Calculated properties

r2SCAN predicts that rubidium hexafluorotantalate(V) (RbTaF6) [Fm-3m, no. 225] has a computed smallest direct gap of 7.28 eV.
HSE06 predicts that La3BeCrS7 [P63] has a computed band gap of 2.16 eV.
r2SCAN predicts that Rh2CuSi [Pnma, no. 62] has a mass per unit volume of 9.43 g/cm^3, a decomposition energy (negative if stable) of 99 meV atom⁻¹, a cohesion energy of 5.34 eV/atom and a Fermi-level density of states of 0.69 per eV per atom.
HSEsol gives Cs2TlAcI6 [Fm-3m, no. 225] an enthalpy of formation of -1.48 eV/atom.
HSE06 predicts that K3AsO4 [I-42m, no. 121] has a computed band gap of 5.06 eV.
r²SCAN+rVV10 predicts that CsAgBr2 [Cmcm, no. 63] has a mass per unit volume of 5.03 g/cm^3, a decomposition energy (negative if stable) of -6 meV atom⁻¹ and a cohesion energy of 2.98 eV/atom.
r2SCAN gives MnPSe4 [I-4, no. 82] an enthalpy of formation of -0.30 eV/atom.
r2SCAN predicts that GdNi2As2 [P4/nmm, no. 129] has an atomic volume of 16.1 Å³/atom.